a (10-10)-oriented hexagonal Ta2RuN3 surface in P-62m, hexagonal (4.4 Å thick film) was studied in WC, where its DOS within ~0.2 eV of E_F equals 1.029 states/eV per atom.
trigonal V2SnO6 in P-31m, trigonal was studied in DFT-PBEsol (remark: without LO-TO splitting), where its highest-frequency Γ mode without LO–TO splitting equals 638 cm-1.
Within r²SCAN+rVV10, the (001) surface of HfPtGe in Pnma (19.1 Å film) is found to have a vacuum work function of 4.30 eV.
Within r²SCAN+SOC, tetragonal Ti3MoRu2 in P4/mmm, tetragonal is found to have a formation energy from the elements of -0.58 eV/atom.
Within DFT-PBEsol, orthorhombic La2Cu2Ga in Immm, orthorhombic is found to have a DOS within ~0.2 eV of E_F of 0.956 states/eV per atom, a G_VRH of 20.42 GPa, a Hill-averaged Young's modulus of 55.79 GPa, a VRH Poisson's ratio of 0.366, a longitudinal sound velocity v_l (polycrystalline) of 3.597 km s⁻¹ and a transverse sound velocity v_t of the polycrystalline aggregate of 1.653 km s⁻¹.
Within DFT (r2SCAN), rhombohedral CdIn4P4S in R3m, rhombohedral is found to have an a-axis length of 4.173 angstrom and a lattice constant c of 51.18 angstrom.
Within DFT (r2SCAN), the (101) surface of V3B2 in P4/mbm (9.2 Å film) is found to have a vacuum work function of 3.85 eV.
Within r²SCAN+rVV10, a (010)-oriented monoclinic PtNi3Si4 surface in P21/m, monoclinic (6.8 Å thick film) is found to have a vacuum work function of 4.86 eV.